Calculated properties

r²SCAN run on CaPdSn (P6̄2m) finished: mean Bader basin volume (Ca) = 13.8 Å³, mean Bader basin volume (Pd) = 26.3 Å³, mean Bader basin volume (Sn) = 26.9 Å³
r²SCAN run on HfPdSi (Pnma) finished: mean Bader basin volume (Hf) = 13.7 Å³, mean Bader basin volume (Pd) = 18.1 Å³, mean Bader basin volume (Si) = 16.3 Å³
r2SCAN+rVV10 run on Ba₂AuGaP (P2₁/m) finished: mean Bader basin volume (Ba) = 28.8 Å³, mean Bader basin volume (Au) = 35.2 Å³, mean Bader basin volume (Ga) = 19.3 Å³, mean Bader basin volume (P) = 37.6 Å³
r²SCAN run on Ti₃Fe₂₀B₆ (Fm3̄m) finished: mean Bader basin volume (Ti) = 9.7 Å³, mean Bader basin volume (Fe) = 11.3 Å³, mean Bader basin volume (B) = 9.0 Å³
r²SCAN run on Sc₂C (P6₃/mmc) finished: mean Bader basin volume (Sc) = 17.3 Å³, mean Bader basin volume (C) = 19.0 Å³
r²SCAN run on VCo₆Al₅ (Cmmm) finished: mean Bader basin volume (V) = 9.3 Å³, mean Bader basin volume (Co) = 17.2 Å³, mean Bader basin volume (Al) = 5.2 Å³
r²SCAN run on NdZnSbO (P4/nmm) finished: mean Bader basin volume (Nd) = 18.7 Å³, mean Bader basin volume (Zn) = 15.7 Å³, mean Bader basin volume (Sb) = 35.1 Å³, mean Bader basin volume (O) = 13.8 Å³
r²SCAN run on ThAl₄C₄ (I4/m) finished: mean Bader basin volume (Th) = 18.5 Å³, mean Bader basin volume (Al) = 4.4 Å³, mean Bader basin volume (C) = 19.1 Å³
r2SCAN+rVV10 run on RbLiLa₂S₄ (Cmcm) finished: mean Bader basin volume (Rb) = 28.3 Å³, mean Bader basin volume (Li) = 3.5 Å³, mean Bader basin volume (La) = 21.5 Å³, mean Bader basin volume (S) = 35.3 Å³
r²SCAN run on Sr₇Al₄Sn₉ (Fmm2) finished: mean Bader basin volume (Sr) = 22.1 Å³, mean Bader basin volume (Al) = 18.5 Å³, mean Bader basin volume (Sn) = 43.7 Å³
r²SCAN run on Y4Mg3Rh (P4/mmm) finished: mean Bader basin volume (Y) = 21.2 Å³, mean Bader basin volume (Mg) = 28.6 Å³, mean Bader basin volume (Rh) = 33.6 Å³
r²SCAN run on Eu₂Pt₄AlSi₃ (P4̄m2) finished: mean Bader basin volume (Eu) = 17.8 Å³, mean Bader basin volume (Pt) = 24.9 Å³, mean Bader basin volume (Al) = 6.6 Å³, mean Bader basin volume (Si) = 12.9 Å³
r²SCAN run on BaIrF₆ (R3̄) finished: mean Bader basin volume (Ba) = 26.0 Å³, mean Bader basin volume (Ir) = 12.2 Å³, mean Bader basin volume (F) = 15.4 Å³
r²SCAN run on Y₂MgCo₂ (C2/c) finished: mean Bader basin volume (Y) = 17.9 Å³, mean Bader basin volume (Mg) = 9.4 Å³, mean Bader basin volume (Co) = 29.0 Å³
r2SCAN+rVV10 run on IBr₃Cl (P1) finished: mean Bader basin volume (I) = 33.5 Å³, mean Bader basin volume (Br) = 35.3 Å³, mean Bader basin volume (Cl) = 29.5 Å³
r²SCAN run on Ta₁₀Ga₆B (P3̄1m) finished: mean Bader basin volume (Ta) = 15.8 Å³, mean Bader basin volume (Ga) = 16.8 Å³, mean Bader basin volume (B) = 12.7 Å³
r2SCAN+U run on SrCo₃O(PO₄)₃ (P2₁/m) finished: mean Bader basin volume (Sr) = 16.5 Å³, mean Bader basin volume (Co) = 8.2 Å³, mean Bader basin volume (P) = 2.8 Å³, mean Bader basin volume (O) = 14.4 Å³
r²SCAN run on NaAl(CO₃)(OH)₂ (Imma) finished: mean Bader basin volume (Na) = 9.0 Å³, mean Bader basin volume (Al) = 3.1 Å³, mean Bader basin volume (H) = 1.6 Å³, mean Bader basin volume (C) = 3.2 Å³, mean Bader basin volume (O) = 15.6 Å³
r²SCAN run on K₂TeOF₄ (Cmcm) finished: mean Bader basin volume (K) = 19.7 Å³, mean Bader basin volume (Te) = 17.9 Å³, mean Bader basin volume (O) = 17.8 Å³, mean Bader basin volume (F) = 16.2 Å³
r²SCAN run on AgTaO₂F₂ (P2₁/m) finished: mean Bader basin volume (Ag) = 18.8 Å³, mean Bader basin volume (Ta) = 9.5 Å³, mean Bader basin volume (O) = 14.5 Å³, mean Bader basin volume (F) = 14.4 Å³
r²SCAN run on La₂NiPdGe₂ (P6̄m2) finished: mean Bader basin volume (La) = 22.5 Å³, mean Bader basin volume (Ni) = 18.5 Å³, mean Bader basin volume (Pd) = 23.0 Å³, mean Bader basin volume (Ge) = 23.6 Å³
r²SCAN run on EuHAsO₄ (P2/c) finished: mean Bader basin volume (Eu) = 18.9 Å³, mean Bader basin volume (H) = 1.1 Å³, mean Bader basin volume (As) = 7.4 Å³, mean Bader basin volume (O) = 14.8 Å³
r²SCAN run on Sr₂CoIn₃ (P6₃/mmc) finished: mean Bader basin volume (Sr) = 20.9 Å³, mean Bader basin volume (Co) = 22.4 Å³, mean Bader basin volume (In) = 31.1 Å³
r²SCAN run on YbAm₂NbO₆ (P2₁/c) finished: mean Bader basin volume (Yb) = 12.5 Å³, mean Bader basin volume (Am) = 19.1 Å³, mean Bader basin volume (Nb) = 9.1 Å³, mean Bader basin volume (O) = 13.0 Å³